Simulation summary

A disordered solid solution of Ta₅Ge₁.₅Ga₁.₅ [I4/mcm] was studied in r²SCAN, where its mean nearest neighbour distances (Ta–Ge) equals 2.77 Å, its mean nearest neighbour distances (Ta–Ga) equals 2.78 Å, its mean nearest neighbour distances (Ge–Ge) equals 2.62 Å, its mean nearest neighbour distances (Ge–Ga) equals 2.55 Å and its mean nearest neighbour distances (Ga–Ga) equals 2.52 Å.
A random alloy of Cu2Cd0.75Mn0.25SiS4 [Pmn21] was studied in r²SCAN, where its mean nearest neighbour distances (Cd–S) equals 2.54 Å and its mean nearest neighbour distances (Mn–S) equals 2.44 Å.